{"formula": "Lu2ZrN3", "sg": "P-3m1", "xc": "r²SCAN+SOC", "density of electronic states g(E) within roughly 0.2 eV on either side of the Fermi level [states/eV per atom]": 0.166}
{"formula": "Ca₂BiSbO₆", "sg": "R-3", "xc": "PBEsol", "average high-frequency dielectric constant": 4.993, "directionally averaged long-wavelength refractive index": 2.234, "birefringence Δn (ne − no)": -0.117}